Formula & Symmetry & Method & Formation energy from the elements [eV per atom] \\
\hline
Ta2Hf3Fe2O13 & C2/m & DFT-PBE & -2.65 \\
Ca4U2O9 & P-3c1 & DFT (r2SCAN) & -3.44 \\
HgK4P2 & R-3m & DFT-PBE & -0.40 \\
LuSb3F12 & Cm & r2SCAN+D3 & -2.92 \\
Ta2Hf4O13 & P1 & hybrid DFT (HSE06) & -3.36 \\
ZnNi6Mo & Pmm2 & DFT (r2SCAN) & -0.05 \\
ZnIr2Ru2 & P-3m1 & DFT (r2SCAN) & -0.10 \\
VTbBa2O6 & Fm-3m & DFT (r2SCAN) & -3.21 \\